Simulation summary

We ran DFT-HSE06 on interstitial Ar in Bi3SbTe6 in R-3m (an ordered alloy, with the pure elements as reservoirs) (remark: a lower state may be missing; the guest may have taken a host atom's site; not checked against measurements) and found that its defect formation energy at the valence band maximum (q = +4) is 2.00 eV.
We ran harmonic transition-state theory on RPBE//rev-vdW-DF2 on the reaction Ru(dmbd)(CO)3* → Ru(CO)3* + dmbd* on Al-terminated RuAl(100) precovered with 4.3 C2H5 per nm² (1.61 nm² cell, dmbd: 2,3-dimethylbutadiene) (remark: a lower path may have been missed; DFT didn't follow the whole path; may be too fast, as any rise to the separated fragments isn't counted; the reactant is unbound in this method, so this means little) and found that its log10(k$_{1}$/s⁻¹), forward step, T = 200 °C is -15.6, its log10(k$_{1}$/s⁻¹), forward step, T = 300 °C is -10.6 and its log10(k$_{1}$/s⁻¹), forward step, T = 400 °C is -7.0.
We ran r2SCAN+rVV10 on palladium (111) surface, bare before adsorption, with 22.9 × 10¹⁴ O atoms/cm² adsorbed (0.79 nm² surface cell) (remark: a rebuilt layer, which a real surface needn't reach; its electronic state is in doubt; r2SCAN+rVV10's magnetism here may be an artefact; this method missed its lab check on level shifts) and found that its WF is 6.27 eV and its work-function difference, modified minus unmodified surface is 1.01 eV.
When one HF molecule in a-As$_{2}$Se$_{3}$ (closest guest–host pair H···Se at 2.14 Å, in one cell's bottleneck centred 1.81 Å from the nearest atom of the glass without the guest) is calculated with rev-vdW-DF2 on r2SCAN+rVV10 geometries (remark: not checked against measurements; a learned potential made the glass; a lower path may be missing), the permeation barrier (highest point on the lowest-barrier path through the glass, relative to the free gas) is 0.29 eV and the migration barrier from the lowest-energy site to the highest saddle point on the most favorable path through the glass is 0.74 eV.
We ran RPBE molecular dynamics on one impact of a neutral 25 eV Br atom on clean m-HfO$_{2}$($\bar{1}$11) (normal incidence, aimed 0.1 Å from the highest Hf atom, on a line passing 1.69 Å from O at the top and 0.10 Å from Hf 0.9 Å below the top, slab at 0 K) (remark: not checked against measurements; one trajectory, not a mean) and found that its N$_{broken}$, slab bonds still broken between remaining atoms after relaxing is 3 and its number of bonds newly made in the slab between the atoms left, after relaxation is 3.
We ran PBEsol ΔSCF on r2SCAN+rVV10 geometries on a surface O atom (bonded to H and Zr; accepting an H bond from O; 0.3 Å above the adsorbate-free surface's top heavy atom) beside intact adsorbed CO2 on hydroxylated monoclinic ZrO2(-111), with 4.5 bridging OH per nm² (coverage 0.75 per nm²) (remark: its lab check passed, but had no case like this; a bond of the surface opens) and found that its O 1s BE (vs. E$_{vac}$ of the adsorbate-free surface, one-point calibration to experiment) is 535.61 eV and its O 1s binding energy shift relative to the substrate peak is 0.78 eV.
When an O atom (neighbours Ga at 1.84 Å (which has 4 O), Ga at 1.85 Å (4 O), Zn at 1.93 Å (4 O); 3.76 Å from the defect) at an O vacancy (charge +2; the missing O was bonded to 2 Ga and 1 Zn; nearest metals Ga at 1.9 Å, Zn at 2.0 Å, Ga at 2.7 Å, Ga at 3.3 Å and Zn at 3.4 Å) in amorphous gallium zinc oxide with an atomic Ga:Zn ratio of 1:1 (convolved with a 1 eV broadening function, energies calibrated on the observed peak of ZnO) is calculated with r2SCAN with half a core hole (remark: not checked against measurements; a learned potential made the glass), the cross section at the 1st of 2 maxima in the O K-edge NEXAFS spectrum is 1.54 Mb and the O K-edge absorption cross section at the 2nd of 2 peaks is 0.50 Mb.
We ran harmonic transition-state theory on r2SCAN+rVV10//rev-vdW-DF2 on the dissociation of adsorbed CNH into adsorbed NH and adsorbed carbon on the Si-terminated HfSi(210) surface (axis setting b < c < a) (remark: the same calculation in rev-vdW-DF2 missed its lab check on barriers; the surface itself rearranges; a much lower path may exist) and found that its log10(k$_{1}$/s⁻¹), forward step, T = 200 °C is -0.6, its log10(k$_{1}$/s⁻¹), forward step, T = 300 °C is 1.8, its log10(k$_{1}$/s⁻¹), forward step, T = 400 °C is 3.5 and its log₁₀(k_−1/s⁻¹), reverse step, per site with θ = 1 for each reacting adsorbate, T = 300 °C is -4.2.
We ran DFT-r2SCAN on B on Si's site next to P on Si's site in β-Si3N4 in P63/m (charge +1, C1 symmetry, local vibrational mode: the 2nd highest of 2 found about its light atoms, in a phonon gap) (remark: the defect has a further local mode, which wasn't calculated; may lie within the host's longitudinal optical band) and found that its normalized kinetic energy distribution (KED) weight in the mode for a neighboring N atom 1.65 Å away from the defect's P is 0.31, its KE(defect P)/KE(mode) is 0.08, its fractional contribution to the mode kinetic energy from a Si atom in the neighbourhood of the defect is 0.07, its KE(defect B)/KE(mode) is 0.06, its normalized kinetic energy distribution (KED) weight in the mode for a neighboring N atom 1.66 Å away from the defect's P is 0.06 and its normalized kinetic energy distribution (KED) weight in the mode for a neighboring N atom 1.68 Å away from the defect's B is 0.06.
We ran TASK on r2SCAN geometries on GaSb (F-43m) with P on 3.12% of the Sb sites (5.5×10²⁰ cm⁻³) (periodic array of neutral dopants, at the undoped r2SCAN+rVV10 lattice, no spin-orbit coupling) (remark: not checked against measurements) and found that its number of free carriers each dopant contributes to the host bands is 0.00.
When an O atom (bonded to 3 Ga; 2.34 Å from the defect) at an O vacancy holding one H (charge +1; as H on metal; the missing O was bonded to 2 Ga and 1 Zn; nearest metals Ga at 2.1 Å, Zn at 2.3 Å, Ga at 2.4 Å, Ga at 3.0 Å and Zn at 3.2 Å) in amorphous Ga-Zn oxide (Ga:Zn = 1:2) is calculated with DFT-r2SCAN (remark: such values missed their lab check; a learned potential made the glass; includes a lasting rearrangement of the glass), the ¹⁷O quadrupole coupling C_Q (eQV_zz/h) is 5.56 MHz and the EFG asymmetry parameter η is 0.01.
We ran binary-encounter-Bethe (BEB) theory on G0W0 levels//ωB97X-D3(BJ) on gaseous GeCl3(dmp) (name: trichloro(3-dimethylaminopropyl)germane) (remark: this method missed its lab check) and found that its maximum total electron-impact ionization cross section is 30.3 Å².
We ran DFT-HSE06 on interstitial Mo in MgZn7Se8 in F-43m (an ordered alloy) (remark: a lower state may be missing; this method missed its lab check on levels) and found that its emission bandwidth at 300 K for hole capture by a center of charge +1 is 0.29 eV.
When the Rh interstitial in IrSi in Pnma, #62 is calculated with RPBE on r2SCAN geometries (remark: not checked against measurements; it pushes an atom of Ir off its site), the heat of solution of Rh from bulk rhodium is 1.57 eV.
We ran HSE06 ΔSCF on r2SCAN+rVV10 geometries on an F atom (in a molecule with no bond to the surface; bonded to C; F-C 1.31 Å; one of 4 alike) of intact adsorbed hexafluorobutadiene on amorphous SiO$_{2}$ with a surface OH density of 4.1 nm⁻² (areal coverage of 0.69 per square nanometer) (remark: not checked against measurements; one small patch, and a learned potential made the glass; the surface is metastable, as it has a lower form) and found that its E$_{B}$(F 1s) minus E$_{B}$ of F bonded to C in gaseous C$_{4}$F$_{6}$ (F–C 1.31 Å) is -0.81 eV.
We ran DFT-r2SCAN on an O atom (bonded to 3 Ga; 3.43 Å from the defect) at an O vacancy (charge +2; the missing O was bonded to 3 Ga; nearest metals Ga at 2.3 Å, Ga at 2.3 Å, Ga at 2.9 Å, Ga at 3.0 Å and Zn at 3.3 Å) in amorphous Ga-Zn oxide (Ga:Zn = 5:1) (remark: such values missed their lab check; a learned potential made the glass; includes a lasting rearrangement of the glass) and found that its ¹⁷O quadrupole coupling C_Q (eQV_zz/h) is 6.63 MHz and its EFG asymmetry parameter η is 0.55.